DFT results

| crystal | space group | case | expt. | theory | remark | result |
|---|---|---|---|---|---|---|
| ZrTa | Cmmm | - | - | PBE | - | density of states at the Fermi level 1.696 states/eV per atom; mean Fermi velocity 4.179 10⁵ m/s |
| NaLaBiI | P4/mmm | neutral antisite iodine on the bismuth sublattice, 32-atom supercell, referenced to the pure elements | - | PBEsol+D3 | doubtful: it includes the strain energy of another functional's geometry | formation energy -0.96 eV |
| AlGaAs2 | P4/mmm | - | - | RPBE | - | calculated band gap 0.00 eV |
| BiSbTe₃ | P2/m | - | BiSbTe3 (R-3m): hole mass 0.14 m_e (single crystal, cyclotron mass, field normal to sample surface, p-type metallic sample, Shubnikov-de Haas oscillations) | PBE+D3 | - | hole mass (harmonic mean over directions) 0.116 m_e |